Mn2GeO6 (space group P21/c) was studied in DFT (r2SCAN), where its density equals 5.56 g/cm³ and its cohesive energy equals 4.98 eV/atom. Al2HgO4 (space group C2/m) was studied in DFT (r2SCAN), where its formation energy equals -2.48 eV per atom. Th2OsSi3 (space group Fmmm) was studied in DFT (r2SCAN), where its formation energy equals -0.80 eV per atom. Within r²SCAN+rVV10, HgO (space group P63/mmc) is found to have a formation energy of -0.27 eV per atom. Experimentally, HgO (Pnma) has a formation enthalpy of -21.62 kcal/mol, or -0.4688 eV/atom (yellow form). LuOSH (space group P4/nmm) was studied in r²SCAN+rVV10, where its density equals 6.33 g/cm³, its energy above competing phases equals 53 meV/atom and its cohesive energy equals 5.39 eV/atom. Within DFT (PBE), TiVC2 (space group I41/amd) (compare: mixture) is found to have a band gap in PBE of 0.00 eV. Cr2KO4 (space group C2/m) was studied in DFT (PBE), where its net magnetic moment equals 0.00 μB per atom. Within HSE06, on r²SCAN's cells, Cs5(N3)Se2 (space group I4/mcm) is found to have a slope of the HSE06 band gap with pressure of -91 meV per GPa and a HSE06 gap's slope with the logarithm of the volume of 0.65 eV. Within DFT (r2SCAN), RhAg2NaF6 (space group Fm-3m) is found to have a density of 5.57 g/cm³, an energy above competing phases of 70 meV/atom and a cohesive energy of 3.52 eV/atom. AcLuO3 (space group I4/mcm) was studied in DFT (PBEsol), where its volume equals 14.9 Å³ per atom. FeCrSc2Si2 (space group P21/m) (spin-paired calculation) was studied in DFT (r2SCAN), where its volume equals 15.1 Å³ per atom. PdMn2Cs4F12 (space group I41/amd) was studied in r²SCAN+U, where its density equals 4.60 g/cm³ and its energy above competing phases equals 25 meV/atom. Within DFT (r2SCAN), ScMnBe4 (space group Cmmm) is found to have a density of 3.24 g/cm³, an energy above competing phases of 86 meV/atom, a cohesive energy of 3.86 eV/atom and a states at Fermi level of 0.38 per eV per atom. CaTe (space group Cmcm) was studied in DFT (PBE), where its density equals 3.95 g/cm³ and its cohesive energy equals 3.67 eV/atom. Experimentally, CaTe (B1, Fm-3m) has a density of 4.33 g/cm³. Experimentally, CaTe (Fm-3m) has a cohesive energy of 662 kJ/mol, or 3.43 eV per atom (heats of formation). Within hybrid DFT (HSE06), Rb2AgVS4 (space group Fddd) is found to have a calculated least direct gap of 2.23 eV. Within r²SCAN+U, K2Ti3F10 (space group I4/mmm) is found to have a largest atomic moment of 1.34 μB, a magnetisation of 0.00 T and a lead of parallel spins over the best other order of -16 meV per magnetic atom.